[r2SCAN meta-GGA] samarium indium telluride (Sm₂InTe) (P4/mmm, No. 123): mass density = 7.89 g/cm3, decomposition energy (negative if stable) = 216 meV per atom, total density of states (TDOS) at EF = 0.66 per eV per atom
[r2SCAN meta-GGA] Sr4Pd5Zn3 (P-6m2), (10-13) surface: E_surf = 0.84 J m⁻²
[Boltzmann equation in r²SCAN] samarium platinum telluride (Sm₅Pt₂Te₂) (Cmcm, No. 63), temperature: 300 (remark: without scattering by electrons; metallic, and in good metals electrons carry most of the heat; the lattice part leaves out scattering by electrons, so may be too high): mean phonon thermal conductivity at 300 K calculated with the r2SCAN functional = 1.1 W/m-K, worst-direction phonon thermal conductivity kph at 300 K (Boltzmann transport, r2SCAN) = 0.74 W/m-K, lattice thermal conductivity anisotropy ratio κ_max/κ_min at 300 K (BTE, r2SCAN) = 1.94
[r2SCAN meta-GGA] lanthanum palladium germanide (La₃Pd₇Ge₄) (Immm, No. 71): volume per atom = 19.2 A^3/atom
[perturbation theory (r²SCAN)] CdInPS (R3m, No. 160): AMSET input high-frequency relative permittivity = 7.4
[r2SCAN meta-GGA] lithium titanium oxide (Li₅Ti₈O₁₆) (P1, No. 1): width of the energy window where the principal components of Re ε differ in sign = 0.85 eV, chroma C* = 36, L* = 67, redness (a*) = -21, CIELAB b* = 29, smallest principal plasma frequency ħω_p = 0.51 eV
[r2SCAN meta-GGA] calcium rhodium phosphide (Ca₂Rh₃P) (P4₁32, No. 213): net spin moment = 0.00 μB/atom
[DD-RSH-CAM with spin-orbit coupling] indium aluminum antimonide (In₃AlSb₄) (P4̄3m, No. 215): computed energy gap = 0.69 eV